First-principles data

r²SCAN molecular dynamics predicts that the recoil ejection of AlBr from the surface of initially bare Al(110), then modified (added Br: 6.7 per nm²) (kick along the outward normal to the group AlBr as a whole with ligands that it shared with its neighbours, which has 7 Al-Al, 1 Al-Br and 1 Br-Al bonds to the surface and whose Al lies 2.24 Å below the highest atom, 0.90 nm² cell at 0 K, one trajectory after a recoil of 3.651 eV) has a ΔE_pot(t = 195.98 fs) of 2.24 eV, a ΔE_pot(t = 246.62 fs) of 2.71 eV and a ΔE_pot(t = 305.06 fs) of 2.67 eV.
HSE06 ΔSCF on r²SCAN+rVV10 geometries predicts that a C atom (bonded to 3 H and Si; one of 3 alike) of intact adsorbed SiMe3(NMe2) on monoclinic HfO2 with a fluorinated (001) face carrying bridging fluorine at an areal density of 7.6 nm⁻² (coverage 0.95 per nm²) (remark: not checked against measurements; one of several forms of this termination; the surface is metastable, as it has a lower form) has a C 1s CLS (reference: C bonded to 3 H and 1 Si in gaseous TMSDMA) of -0.01 eV.
RPBE//rev-vdW-DF2 gives the reaction Ir(MeCp)(cod)* → Ir(cyclo[C(CH2)CHCHCHCH])(cod)* + H* on Ir(100) (cod: 1,5-cyclooctadiene) an intrinsic activation energy of the surface step, from the adsorbed reactant of 0.63 eV and an apparent activation barrier, referenced to the gas-phase reactant of 0.73 eV.
r²SCAN+rVV10 gives the reaction Si-CH3 + CH3OH → Si-OCH3 + CH4 of one molecule with one Si-CH3 bond in amorphous hydrogenated silicon carbide (a-SiC:H) containing 42 at.% hydrogen (Si40C44H60 model) (at one 1.89 Å bond picked for a low product, with the attacked Si bonded to 4 C, and the leaving C to 3 H and 1 Si at angles of 104°, 109° and 122° to the bond) (remark: barely checked against measurements; the glass is a bond-switching model; probably about 0.2 eV too low, to judge by coupled cluster on molecules) a reaction barrier measured from the free molecule and the empty glass of 2.28 eV and an E_TS − E(lowest state of the molecule beside the bond) of 2.56 eV.
rev-vdW-DF2 predicts that additional H atom adsorbed on the Si-terminated (112) surface of tetragonal MoSi2 carrying 7.3 preadsorbed H per nm² (1.65 nm² cell) (remark: this method missed its lab check on clean surfaces; the clean surface's cell may differ in width) has a change in E_ads with respect to the pristine surface (positive = less strongly bound) of 0.23 eV.
rev-vdW-DF2 predicts that Cl adsorbed on Ru(10-11) (1.5 Cl atoms/nm², most stable site) (remark: this method missed its lab check on pure metals) has a Cl adsorption energy relative to gas-phase HCl − ½ H2, negative when exothermic of -1.87 eV.
r²SCAN on HSE06 geometries gives manganese on the zirconium site (Mn_Zr) in monoclinic zirconium oxide (P21/c, #14) (charge -2, spin 5/2, about C1 symmetry, nucleus: Mn with 7 O at 2.09 to 2.45 Å, part of the defect and with the most spin) (remark: not checked against measurements) a C_Q(⁵⁵Mn) of 17.7 MHz.
r²SCAN+rVV10 with HSE06 band edges gives vanadium on the aluminum site in aluminum antimonide (AlSb) (remark: such peaks were too low in GaN; this method missed its lab check on levels) a peak emission energy E_em for hole capture at charge -1 (if radiative) of 1.07 eV.
DD-r²SCAN predicts that the complex formed by sulfur at a substitutional site and sulfur at a substitutional site (S_Si–S_Si) in silicon (Si) (net spin 1 μB at charge +1 and 0 μB at charge 0) (remark: depends on the cell's size; such values missed their lab check) has a reorganization energy in charge state +1, from the optimized geometry of charge state 0 of 0.01 eV, a S (q = +1, from the q = 0 geometry) of 0.56, an accepting-mode phonon energy ħΩ for charge state +1, along the +1/0 configuration coordinate of 26 meV, a reorganization energy in charge state 0, from the optimized geometry of charge state +1 of 0.01 eV, a S (q = 0, from the q = +1 geometry) of 0.55 and an accepting-mode phonon energy ħΩ for charge state 0, along the +1/0 configuration coordinate of 25 meV.
ωB97M-V//ωB97X-D3(BJ) gives an intermediate in the gas-phase ligand metathesis CuI + BCl3 → CuCl + BCl2I (singlet, with both the old and the new bonds) (remark: not checked against measurements) a ΔH_298 with respect to the isolated reactants of -25.4 kJ mol⁻¹.
DFT-PBEsol predicts that the band of the bend of OH bonded to Ga and In (the higher in wavenumber of 2 such; one mode per cell) at the reacting site after the step O-MoO2Cl* + H2O → O-MoO2(OH)* + HCl (earlier: MoO2Cl2 binds at O-H and loses Cl as HCl) on a-InGaZnO4 terminated by OH at an areal density of 6.9 nm⁻² (1.2 nm² cell) (remark: not checked against measurements; one small patch, and a learned potential made the glass; the product may have lower forms) has an infrared intensity per cell for polarization perpendicular to the surface of 1.9 km/mol.
rev-vdW-DF2 gives the band of the torsion of OH bonded to Si (mixed with the skeletal bend at B bonded to three O; one mode per cell) at the reacting site after the step B-O-H* + Hf(NMe2)4 → B-O-Hf(NMe2)3* + HNMe2 (earlier: BCl3 binds at O-H and loses Cl as HCl, then H2O replaces the grafted group's Cl with OH, releasing HCl (twice)) on hydroxylated α-cristobalite SiO2(101) (single silanols, 4.9 OH/nm²) (1.6 nm² cell) (remark: not checked against measurements; the product may have lower forms; less sure, as it couples to atoms that were held) an infrared intensity per cell for polarization perpendicular to the surface of 19 km/mol.
RPBE predicts that the Σ3 (22-1)/(001)[1-10] asymmetric tilt grain boundary in fcc Cu (pulled along its normal at 0 K with the lateral lattice held, 42-site bicrystal 2.5 Å across at its narrowest with boundaries 13 Å apart, 450 eV cutoff, strain counted from the clean bicrystal's length, tension positive) has a stress along the loading direction at 0% strain of -0.6 GPa, a stress along the loading direction at 3% strain of 2.9 GPa, a stress along the loading direction at 6% strain of 6.3 GPa, a stress along the loading direction at 9% strain of 9.5 GPa, a stress along the loading direction at 12% strain of 12.0 GPa and a stress along the loading direction at 15% strain of 14.2 GPa.
DFT (r2SCAN) gives Zr segregant at the Ti-terminated Al(111)/TiN(111) coincidence interface (one solute atom per 0.90 nm², matched at 13:12 surface cells, rotated by 16.1°, TiN strained by -1.7% and -1.7%) (remark: not checked against measurements; an idealized interface, with no sites tried inside the TiN; may depend on the cell's size; the fracture surfaces are metastable; the conductor would break within itself first) a free-surface segregation energy of a solute from a substitutional site in bulk Al to the TiN fracture surface (negative if bound) of 1.67 eV.
DFT (r2SCAN) predicts that As on Te's site next to P on Te's site in zinc-blende CdTe (F-43m) (charge +2, C1 symmetry, local vibrational mode: the 3rd highest of 5 found about its light atoms) (remark: the defect has a further local mode, which wasn't calculated) has a ν_harm of 278 cm⁻¹ and an ω_harm (64-site cell, 1 k-point) of 280 cm⁻¹.
PBEsol (partly with r²SCAN force constants) + T-matrix and Boltzmann transport predicts that arsenic on the zinc site (As_Zn) in zinc telluride (ZnTe) (charge +1, no free-carrier scattering) (remark: the same calculation in r2SCAN missed its lab check on dopants that give free carriers; the defect's scattering is probably a little low; from a small supercell, whose images affect the defect strongly) has a lattice thermal conductivity κ_L (300 K, 1e17 defects/cm³) of 21.5 W m⁻¹ K⁻¹, a 300 K lattice thermal conductivity at a defect density of 1E18 cm-3 of 20.8 W m⁻¹ K⁻¹, a κ_ph (T = 300 K, n_def = 1 × 10¹⁹ cm⁻³) of 16.6 W m⁻¹ K⁻¹, a lattice thermal conductivity κ_L (300 K, 1e20 defects/cm³) of 9.09 W m⁻¹ K⁻¹ and a κ_lat(300 K) at a defect concentration of 1×10²¹ cm⁻³ of 3.81 W m⁻¹ K⁻¹.
hybrid DFT (HSE06) predicts that In on Ge's site next to interstitial Li in diamond-cubic Ge (Fd-3m) (in its lowest form at each charge) has a lowest eigenvalue of the elastic dipole tensor in charge state 0 (positive for lattice expansion) of 7.2 eV, a median of the three elastic dipole tensor eigenvalues for the defect with charge 0 (positive when the crystal tends to expand) of 7.2 eV and a maximum eigenvalue of the elastic dipole tensor P_ij for q = 0 (positive = expansive) of 9.3 eV.
LAK on r²SCAN geometries gives an O atom (bonded to 1 Ga and 2 Zn; 3.11 Å from the defect) at interstitial H (charge -1; as a hydroxyl; nearest metals Zn at 2.4 Å, Ga at 2.5 Å, Ga at 2.6 Å, Zn at 2.6 Å and Ga at 2.9 Å) in amorphous Ga-Zn oxide (Ga:Zn = 1:1) (remark: such values missed their lab check; a learned potential made the glass; metals trap two of the electrons; the sign means little, as η is near 1) a ¹⁷O C_Q of 3.93 MHz.
rev-vdW-DF2 predicts that the band of the Zn-O stretch of OH bonded to Mo and Zn (one mode per cell) at the reacting site after the step O-H* + MoO2Cl2 → O-MoO2Cl* + HCl on hydroxylated wurtzite ZnO(0001) (5.6 bridging OH/nm²) (1.1 nm² cell) (remark: not checked against measurements; the slab has an unscreened polarization field; the product may have lower forms) has an infrared intensity per cell for polarization perpendicular to the surface of 4.1 km/mol.
rev-vdW-DF2 gives CHCHCHCHCH adsorbed on Co/Si-terminated CoSi2(110) a d(C_ads–Si_surf), shortest of 1.83 angstrom, a d(C_ads–Co_surf), shortest of 2.04 angstrom and a longest carbon-carbon bond length in the adsorbate of 1.44 angstrom.
hybrid DFT (HSE06) predicts that the complex formed by yttrium on the aluminum site and the nitrogen vacancy (Y_Al–V_N) in aluminum nitride (AlN) (charge +2, spin 1/2, about Cs symmetry, nucleus: Al with 4 N at 1.82 to 2.22 Å, 3.82 Å from the atom with the most spin) (remark: the isotropic part lacks core polarization) has an aluminum-27 A-tensor principal value closest to zero of -3.62 MHz, an intermediate-magnitude principal component of A(²⁷Al) of -8.39 MHz and a principal ²⁷Al hyperfine coupling of largest magnitude of -8.42 MHz.
HSE06 ΔSCF on r²SCAN geometries gives the complex formed by aluminum on the scandium site and fluorine on the oxygen site (Al_Sc–F_O) in cubic scandium(III) oxide (Ia-3, #206) (charge -1, on the Sc site with 6 O at 2.12 Å, atom: F with 1 Al at 1.94 Å, 3 Sc at 2.19 to 2.32 Å and 1 O at 2.49 Å, part of the defect) (remark: such values missed their lab check, which had only other elements) a F 1s core-level shift with respect to F_O in the +1 charge state of -0.94 eV.
r²SCAN ΔSCF predicts that a Ga atom (with a share of the trapped electrons; neighbours O at 1.84, 1.88 and 1.88 Å; nearest metal In at 2.51 Å; 3.6 Å from the defect) at interstitial H (charge -1; as a hydroxyl; nearest metals Zn at 2.3 Å, Zn at 2.4 Å, In at 2.6 Å, Ga at 2.6 Å and Ga at 2.7 Å) in amorphous InGaZnO_x (In/Ga/Zn molar ratio 2/3/1) (remark: not checked against measurements; a learned potential made the glass; metals trap two of the electrons, and in HSE06 such forms are almost never as stable as charge +1; includes a lasting rearrangement of the glass; without the cell's charged background, about 0.2 eV higher per unit of positive charge) has a Ga 2p core-level binding energy shift relative to the Ga average in the defect-free film of -0.73 eV.
HSE06 ΔSCF on r²SCAN+rVV10 geometries predicts that a Cl atom (bonded to Hf; one of 2 alike) of intact adsorbed HfCl4 on clean Si0.5Ge0.5(100)-p(2×2) with buckled dimers (coverage 0.82 per nm²) (remark: not checked against measurements; one random arrangement of the alloy; less sure, as electrons probably drifted into a level that the hole pulls down) has a Cl 2p3/2 binding energy shift relative to Cl bonded to Hf in gas-phase HfCl4 of -2.44 eV.
hybrid DFT (HSE06) predicts that the complex formed by lanthanum on the aluminum site and copper at an interstitial site (La_Al–Cu_i) in alpha-aluminium oxide (charge 0, spin 1/2, about C1 symmetry, nucleus: Al with 6 O at 1.77 to 2.11 Å, 4.08 Å from the atom with the most spin) (remark: this charge is never the stable one; the isotropic part lacks core polarization) has a ²⁷Al isotropic hyperfine coupling constant of 32.7 MHz and a ²⁷Al dipolar hyperfine coupling b (A_∥ = a_iso + 2b) of 1.57 MHz.
PBEsol with a finer k-mesh on r²SCAN+rVV10 geometries predicts that a shorted capacitor of polar (Pca21) Hf0.5Zr0.5O2 (001) between Ti-ended TiN(111) electrodes (8 cation planes thick, ordered alloy, rock-salt TiN strained to fit the film, single domain, polarization counted from cubic fluorite, with Sn in place of all the outermost cations at its top interface, at the top electrode) (remark: the same calculation in r2SCAN+rVV10 missed its lab check; an interface reacted; includes any change in the interface's bonding) has a ΔΦ_B for electrons (P away from electrode − P toward electrode) of 0.75 eV.
PBEsol on HSE06+D3(BJ) geometries predicts that an O vacancy (charge 0; 5.1 Å into the amorphous HfO2 from the interface; nearest its centre are Hf at 2.0 Å, Hf at 2.1 Å and Hf at 2.2 Å) in a stack of a-HfO2 on monolayer MoS2 (remark: atoms' shifts narrowly missed their lab check; one small model of the interface) has a defect-induced initial-state Hf 4f core-level shift for one atom 2.0 Å from the defect center of -0.21 eV, a defect-induced initial-state Hf 4f core-level shift for one atom 2.1 Å from the defect center of -0.20 eV, a defect-induced initial-state Hf 4f core-level shift for one atom 2.2 Å from the defect center of -0.09 eV, a defect-induced initial-state Hf 4f core-level shift for one atom 2.3 Å from the defect center of -0.19 eV, a defect-induced initial-state O 1s core-level shift for one atom 2.3 Å from the defect center of 0.19 eV and a defect-induced O 1s core-level binding energy shift (initial-state approximation, mean of 2 atoms at 2.5 Å from the defect centre) of 0.17 eV.
ωB97M-V//r²SCAN+rVV10 predicts that the reaction MeOH → OMe* + H* (dissociative adsorption) on bare InAs film surface, (110) orientation (1.57 nm² cell) (remark: not checked against measurements) has a precursor-state adsorption energy before reaction (negative = bound) of -0.92 eV, a reaction energy relative to the separated reactants of 0.22 eV and an E(product, best site found) − E(separated reactants) of -0.15 eV.
LAK on r²SCAN geometries gives an O atom (bonded to 3 In and 2 Zn at 2.09 to 2.48 Å) in amorphous InGaZnO_x (In/Ga/Zn molar ratio 3/2/1) (defect-free, quenched sample 5) (remark: such values missed their lab check; a learned potential made the glass) a ¹⁷O C_Q of -2.70 MHz.
r²SCAN molecular dynamics gives one impact of a neutral 25 eV Xe atom on Mo(110) surface with θ_O = 0.5 ML in threefold hollow sites and (2×1) order (incident along the normal, aimed at a point 0.1 Å from the highest Mo atom, on a line that passes 1.77 Å from O 1.1 Å above the top and 1.78 Å from O 1.1 Å above the top, slab at 0 K) (remark: one trajectory, not a mean) a largest depth attained by Xe along the inward normal from the uppermost host atom (negative above it) of -1.49 angstrom, a closest approach d_min of the incident particle to any Mo atom of 1.93 angstrom, a closest approach d_min of the incident particle to any O atom of 2.31 angstrom, a highest single-atom molybdenum recoil energy in the target of 12.78 eV and a highest single-atom oxygen recoil energy in the target of 1.00 eV.
HSE06//r²SCAN+rVV10 gives one Ag adatom on adsorbate-free anatase TiO2(101) (remark: the same calculation in r2SCAN+rVV10 missed its lab check on barriers; the program warned about an electronic state) a ΔE_hop, easy direction of 0.319 eV.
transition-state theory with Eckart tunneling on ωB97M-V//ωB97X-D3(BJ) predicts that the metathesis reaction WOF4 + In(CH3)3 → WO(CH3)F3 + In(CH3)2F in the gas phase (remark: not checked against measurements) has a log10(k_∞/cm³ molecule⁻¹ s⁻¹) at 100 °C of -17.0, a log10(k_∞/cm³ molecule⁻¹ s⁻¹) at 200 °C of -16.6, a log10(k_∞/cm³ molecule⁻¹ s⁻¹) at 300 °C of -16.3 and a log10(k_∞/cm³ molecule⁻¹ s⁻¹) at 400 °C of -16.0.